PET-OMat-S (machine-learned potential) run on B2 VRu (Pm-3m), started as P4/mmm finished: bulk modulus = 227 GPa
SevenNet-l3i5 (machine-learned potential) run on CaGaPb (P63/mmc) finished: bulk modulus = 39 GPa
PET-OMat-S (machine-learned potential) run on tetragonal Hg4PbS5 (I4/mmm, No. 139) finished: bulk modulus = 59 GPa
rVV10 run on PtTeSe (P-3m1) finished: bulk modulus = 55 GPa
GGA-PBEsol run on tetragonal NiTe4Y5 (I4/m, No. 87), in the unit cell of Y5NiSe4 finished: bulk modulus = 127 GPa
HSE run on hexagonal B3Ir2 (P6_3/mmc, No. 194) finished: bulk modulus = 315 GPa
MACE-MPA-0 (machine-learned potential) run on cubic Au3V (Pm-3m, No. 221), in the unit cell of VPt3 finished: bulk modulus = 275 GPa
SevenNet-l3i5 (machine-learned potential) run on tetragonal BrCl5CrCs2K (I4mm, No. 107) finished: bulk modulus = 16 GPa
MACE-MPA-0 (machine-learned potential) run on Sc4SbS3 (I4/mmm) finished: bulk modulus = 80 GPa
r²SCAN run on cubic AsFe3 (Pm-3n, No. 223) finished: bulk modulus = 140 GPa
GGA-PBEsol run on VWMn4 (P-3m1), on the lattice of NbWMn4 finished: bulk modulus = 235 GPa
HISS run on trigonal Ca2O3Y (P-3m1, No. 164) finished: bulk modulus = 137 GPa
PET-OMat-S (machine-learned potential) run on orthorhombic CoSnV2 (Immm, No. 71) finished: bulk modulus = 160 GPa
HSE run on rhombohedral H6MoNi (R-3m, No. 166) finished: bulk modulus = 164 GPa
LDA run on Sc2FeCo3 (R-3m) (remark: doubtful) finished: bulk modulus = 185 GPa
rev-vdW-DF2 run on trigonal GeHgSe (P3m1, No. 156) finished: bulk modulus = 19 GPa
PET-OMat-S (machine-learned potential) run on tetragonal CoCuP2Y (I-4m2, No. 119) finished: bulk modulus = 129 GPa
MACE-MPA-0 (machine-learned potential) run on InAl5As3Bi3 (P3m1) finished: bulk modulus = 50 GPa
GGA-PBEsol run on hexagonal BaNi2Rh3 (P6/mmm, No. 191) finished: bulk modulus = 153 GPa
SevenNet-0 (machine-learned potential) run on Sn3Ge4Si3 (Imm2) finished: bulk modulus = 53 GPa
GGA-PBEsol run on cubic GaO3Y (Pm-3m, No. 221) finished: bulk modulus = 201 GPa
HSE run on Y2RuZnC (P4/mmm) finished: bulk modulus = 117 GPa
GGA-PBEsol run on AlAs (Pa-3), on the lattice of GaAs finished: bulk modulus = 74 GPa [lab value: unstrained AlAs (zincblende, F-43m): bulk modulus 77 GPa]
MACE-MPA-0 (machine-learned potential) run on orthorhombic Al2Co4CuNi (Cmmm, No. 65) finished: bulk modulus = 164 GPa